Computed values

When neutral $\mathrm{V_{Se}}$ in a sheet of PtSe$_2$Br$_2$ (supercell size: 20 atoms) is calculated with HISS (remark: doubtful), the EA is 6.35 eV.
When CaScCuSe$_3$ (P2$_1$/m) is calculated with HSE06 hybrid DFT, the calculated minimum direct energy gap is 1.317 eV.
We ran HISS on the Cd$_3$Zn$_2$SeTe$_4$(0 1 0) surface (Imm2) (thickness t = 6.6 Å) and found that its EA is 3.57 eV.
We ran r2SCAN meta-GGA on neutral $\mathrm{V_{Ta}}$ (site 2 of 3) in Ta$_3$Mo (I4/mmm) (Mo-rich limit, 32-atom supercell) and found that its defect formation energy is 3.78 eV.